We ran DFT (r2SCAN) on MnFe2Ru (I4/mmm) and found that its site moments (Mn) is -3.52 μB, its site moments (Fe) is 2.92 μB and its site moments (Ru) is 0.46 μB.
We ran r²SCAN+rVV10 on Br₃FNp (Ima2, #46) and found that its site moments (Np) is 2.46 μB.
When CuZn₃Zr₂ (P6₃/mmc, #194) is calculated with DFT (r2SCAN), the site moments (Zr) is 0.75 μB and the site moments (Cu) is 0.07 μB.
When AgNiSr₃ (C2/m, #12) is calculated with DFT (r2SCAN), the site moments (Ni) is 0.32 μB.
We ran DFT (r2SCAN) on Fe₃NbTi₂ (P4/mmm, #123) and found that its site moments (Ti) is -0.85 μB and its site moments (Nb) is -0.57 μB.
When Ga₂MnTi (P4/mmm, #123) is calculated with DFT (r2SCAN), the site moments (Ti) is -0.44 μB, the site moments (Mn) is 3.55 μB and the site moments (Ga) is -0.03 μB.
We ran DFT (r2SCAN) on CuZn3W4O16 (P2) and found that its site moments (Cu) is 0.71 μB.
We ran r²SCAN+U on Ac₃Fe₂O₉Zn (P3̄m1, #164) and found that its site moments (Fe) is 3.74 μB.
We ran DFT (r2SCAN) on AlAs₂Sc₆ (P6̄2m, #189) and found that its site moments (Al) is -0.06 μB.
When RbCuAuCl6 (P1) is calculated with r²SCAN+U+rVV10, the site moments (Cu) is 0.56 μB.
When AmCaO₆Sr₂ (P2₁/c, #14) is calculated with DFT (r2SCAN), the site moments (Am) is 3.20 μB.
We ran r²SCAN+U+rVV10 on Cl₆HgSbV (P312, #149) and found that its site moments (V) is 1.80 μB.